DFT results

1. Cl_ad on the S-terminated surface of free-standing monolayer MoSSe (Janus 2H): DFT-HSE06 (remark: such sites, shapes and spins missed their lab check) height of chlorine above the surface atomic plane of the 2D layer (charge state 0) 2.40 Å, Bader charge of Cl for the defect in charge state 0 -0.31 e, net magnetic moment from spin at q = -1 0.0 μB, shortest Cl–S bond length, charge state -1 3.02 Å, height of chlorine above the surface atomic plane of the 2D layer (charge state -1) 2.41 Å, Bader charge of Cl for the defect in charge state -1 -0.69 e
2. an adatom of Cl on free-standing monolayer MoS2 (2H) under 2% biaxial compression: DFT-HSE06 (remark: such sites, shapes and spins missed their lab check) height of chlorine above the surface atomic plane of the 2D layer (charge state 0) 2.42 Å, Bader charge of Cl for the defect in charge state 0 -0.30 e, net magnetic moment from spin at q = -1 0.0 μB, shortest Cl–S bond length, charge state -1 3.03 Å, height of chlorine above the surface atomic plane of the 2D layer (charge state -1) 2.47 Å, Bader charge of Cl for the defect in charge state -1 -0.70 e